First-principles data

Compound  Case  Method  Remark  Result
aqueous cleavage of the Ge-Ge bond of GeH2(GeH3)-GeH3 (a cluster model of germanium) by acid hydrolysis with H3O⁺  3 further explicit waters, etchant at 1 mol/L, direct path with no adduct  LC-ωPBE-D3(BJ)/SMD//B3LYP-D4  this method missed its lab check; ωB97M-V's barriers for Ge and SiGe are far above those from measured etch rates  Gibbs energy barrier at 25 °C (largest rise from the reactants or any minimum reached first) 201.2 kJ/mol; log10 of the Eyring rate per bond in s⁻¹ (25 °C, 1 mol/L of etchant) -22.5
Si–Si bond breaking by F⁻ attack on SiHF2-SiH3 in water (cluster model for Si)  3 further explicit waters, etchant at 1 mol/L, an alternative to the lowest path found, associative path  r²SCAN-D4/SMD//B3LYP-D4  this method missed its lab check  Gibbs energy barrier at 25 °C (largest rise from the reactants or any minimum reached first) 69.1 kJ/mol